{"formula": "CaAuGa₆", "sg": "P4/mmm", "case": "-1.5% biaxial strain in the (001) plane", "xc": "GGA-PBEsol", "ΔE vs. the undeformed cell [meV atom⁻¹]": 0.128, "mean in-plane stress (negative in compression) [GPa]": -0.214}
{"formula": "C₈H₁₀N₂O₆", "sg": "P1", "case": "-2.4% uniaxial strain along [100]", "xc": "rVV10", "remark": "doubtful: the cell isn't fully relaxed", "ΔE vs. the undeformed cell [meV atom⁻¹]": 0.164, "uniaxial stress σ (positive in tension) [GPa]": -0.433}
{"formula": "CSi5", "sg": "R32", "case": "-0.5% biaxial strain in the (0001) plane", "xc": "Tersoff (force field)", "ΔE vs. the undeformed cell [meV atom⁻¹]": 0.742, "mean in-plane stress (negative in compression) [GPa]": -1.512}
{"formula": "CdHg₂S₂Se", "sg": "R3m", "case": "-2.25% biaxial strain in the (0001) plane, other dimensions held", "xc": "GAM", "ΔE vs. the undeformed cell [meV atom⁻¹]": 10.43, "mean in-plane stress (negative in compression) [GPa]": -2.347}
{"formula": "akimotoite (MgSiO₃)", "sg": "R3̄", "case": "+3% biaxial strain in the (11-20) plane, other dimensions held", "xc": "PET-OMAD-S+D3(BJ) (machine-learned potential)", "ΔE vs. the undeformed cell [meV atom⁻¹]": 21.80, "mean in-plane stress (negative in compression) [GPa]": 12.44}
{"formula": "Ba₆SnO₈", "sg": "Fm3̄m", "case": "-3% biaxial strain in the (001) plane", "xc": "r²SCAN", "remark": "doubtful: two programs disagree under PBEsol", "ΔE vs. the undeformed cell [meV atom⁻¹]": 20.12}
{"formula": "DyRuNi", "sg": "Imma", "case": "-1.2% biaxial strain in the (100) plane", "xc": "PET-OMat-S (machine-learned potential)", "ΔE vs. the undeformed cell [meV atom⁻¹]": 2.741, "mean in-plane stress (negative in compression) [GPa]": -2.245}
{"formula": "Cs₃RhF₆", "sg": "C2/m", "case": "+1% uniaxial strain along [010]", "xc": "SevenNet-0 (machine-learned potential)", "ΔE vs. the undeformed cell [meV atom⁻¹]": 0.119, "uniaxial stress σ (positive in tension) [GPa]": 0.171}
{"formula": "BaZnSb2", "sg": "P4/nmm", "case": "+1.6% biaxial strain in the (001) plane", "xc": "r²SCAN+SOC", "ΔE vs. the undeformed cell [meV atom⁻¹]": 4.119, "mean in-plane stress (negative in compression) [GPa]": 1.344}
{"formula": "stannite Cu₂HgSnS₄", "case": "-1% biaxial strain in the (001) plane", "xc": "r²SCAN-L", "ΔE vs. the undeformed cell [meV atom⁻¹]": 0.861, "mean in-plane stress (negative in compression) [GPa]": -0.677}
{"formula": "Mg₈SSe₇", "sg": "P3m1", "case": "-1.5% biaxial strain in the (0001) plane", "xc": "PET-OMat-S (machine-learned potential)", "ΔE vs. the undeformed cell [meV atom⁻¹]": 2.930, "mean in-plane stress (negative in compression) [GPa]": -1.200}
{"formula": "Rb₂PdH₆", "sg": "Fm3̄m", "case": "+0.5% biaxial strain in the (001) plane", "xc": "LDA+SOC", "ΔE vs. the undeformed cell [meV atom⁻¹]": 0.070, "mean in-plane stress (negative in compression) [GPa]": 0.141}
{"formula": "Sn2Ge3Se2Te3", "sg": "Imm2", "case": "-1.5% uniaxial strain along [001]", "xc": "PET-OMat-S (machine-learned potential)", "ΔE vs. the undeformed cell [meV atom⁻¹]": 0.495, "uniaxial stress σ (positive in tension) [GPa]": -0.387}
{"formula": "X2-Sc₂SiO₅", "case": "+1.5% biaxial strain in the (001) plane, other dimensions held", "xc": "GGA-PBEsol", "ΔE vs. the undeformed cell [meV atom⁻¹]": 5.486, "mean in-plane stress (negative in compression) [GPa]": 5.159}
{"formula": "TiCu₂", "sg": "Cmcm", "case": "+1.5% uniaxial strain along [001], other dimensions held", "xc": "EAM (force field)", "remark": "doubtful: it relaxed to a cell whose proportions differ from the given one's by over 8%", "ΔE vs. the undeformed cell [meV atom⁻¹]": 1.905, "uniaxial stress σ (positive in tension) [GPa]": 2.821}
{"formula": "BaAg2SnSe3Te", "sg": "P1", "case": "-3% biaxial strain in the (001) plane", "xc": "SevenNet-0 (machine-learned potential)", "ΔE vs. the undeformed cell [meV atom⁻¹]": 5.541, "mean in-plane stress (negative in compression) [GPa]": -1.010}
{"formula": "ferroelectric LiNbO₃", "case": "+2.25% shear strain between [0001] and [11-20]", "xc": "r²SCAN", "ΔE vs. the undeformed cell [meV atom⁻¹]": 0.987, "τ [GPa]": 1.383}
{"formula": "BaIrF₆", "sg": "R3̄m", "case": "-3% uniaxial strain along [11-20]", "xc": "SevenNet-0 (machine-learned potential)", "ΔE vs. the undeformed cell [meV atom⁻¹]": 1.035, "uniaxial stress σ (positive in tension) [GPa]": -0.614}
{"formula": "Nb₆CuAsP", "sg": "P6̄", "case": "-1.2% biaxial strain in the (0001) plane", "xc": "PET-MAD-S 1.6 (machine-learned potential)", "ΔE vs. the undeformed cell [meV atom⁻¹]": 4.780, "mean in-plane stress (negative in compression) [GPa]": -3.921}
{"formula": "C₁₄H₁₈Au₂Cl₄N₂", "sg": "C2/m", "case": "+1.5% biaxial strain in the (001) plane, other dimensions held", "xc": "PET-OMat-S+D3(BJ) (machine-learned potential)", "ΔE vs. the undeformed cell [meV atom⁻¹]": 0.536, "mean in-plane stress (negative in compression) [GPa]": 0.429}
{"formula": "HfTi2N3", "sg": "C2/m", "case": "+1% biaxial strain in the (010) plane, other dimensions held", "xc": "PET-OMat-S (machine-learned potential)", "ΔE vs. the undeformed cell [meV atom⁻¹]": 3.771, "mean in-plane stress (negative in compression) [GPa]": 5.638}
{"formula": "SrTlO₆I", "sg": "P312", "case": "-3% uniaxial strain along [1-100]", "xc": "SOGGA11", "ΔE vs. the undeformed cell [meV atom⁻¹]": 4.788, "uniaxial stress σ (positive in tension) [GPa]": -2.883}
{"formula": "SrCaPd2CuGe3", "sg": "P1", "case": "-1% uniaxial strain along [001]", "xc": "MACE-MPA-0 (machine-learned potential)", "ΔE vs. the undeformed cell [meV atom⁻¹]": 0.470, "uniaxial stress σ (positive in tension) [GPa]": -0.731}
{"formula": "TeAsI", "sg": "P2₁/m", "case": "+2.4% biaxial strain in the (100) plane, other dimensions held", "xc": "PET-OMat-S+D3(BJ) (machine-learned potential)", "ΔE vs. the undeformed cell [meV atom⁻¹]": 6.907, "mean in-plane stress (negative in compression) [GPa]": 1.337}